a-Si₃N₄ slab terminated by NH₂ (4.3 nm⁻²) and NH (4.3 nm⁻²), reaction [C11H19O2]* + RuO4 → [C11H19O2]O2RuO2* at a full inhibitor layer of 2,2,6,6-tetramethyl-3,5-heptanedione (enol) (bound by Hthd + NH2* → C11H19O2* + NH3; 1.7 per nm²), less one molecule per cell,, 1.16 nm² surface unit cell by rev-vdW-DF2//r²SCAN+rVV10 (remark: not checked against measurements; its edge-sharing tetrahedra may be unusually reactive; one patch of a glass that a learned potential made; the reference layer relaxed to a lower form; the slab has a lower form) => transition-state energy relative to the separated reactants -0.21 eV, barrier height measured from the adsorbed state 0.45 eV, ΔEr for forming the adsorbed products from the non-interacting reactants -1.14 eV
Cu(111) (clean) vs. a-HfO₂ (6.7 OH nm⁻²), initial uptake of HfI4 after the inhibitor bis(dimethylamino)dimethylsilane (100 Pa; a layer with a one-molecule gap in each cell wherever it stays), partial pressure of the precursor: 10 Pa by transition-state theory on r²SCAN+rVV10 (no better than guessing on published processes) (remark: this method missed its lab check on sticking probabilities; first steps on ideal surfaces, not a film's selectivity; one patch of a glass that a learned potential made; this approach missed its lab check on selectivity; uptake on Cu(111) may be too high; uptake on HfO2 is rough) => log10[uptake rate on Cu(111) / uptake rate on HfO₂] at 150 °C 0.0, log10[uptake rate on Cu(111) / uptake rate on HfO₂] at 250 °C 0.0, log10[uptake rate on Cu(111) / uptake rate on HfO₂] at 350 °C 0.0
the aqueous conversion of [In(OH)3(H2O)3] (octahedral, singlet) to [In(OH)3(H2O)] (tetrahedral, singlet), balanced by liquid water by LC-ωPBE-D3(BJ)/SMD//B3LYP-D4 with no outer waters (remark: not checked against measurements) => standard ΔG at 25 °C -7.4 kJ/mol
near-interfacial V_O defect with one N atom added, a-Al₂O₃ on a-InGaZnO₄, 2.0 Å into the a-Al₂O₃ from interface 1 by TASK (remark: one site in one model; a metastable level in HSE06; includes a wider rearrangement of the stack; the same calculation in HSE06 missed its lab check) => Fermi level above the amorphous InGaZnO₄ VBM at which charge states +2 and +1 have equal formation energy 1.33 eV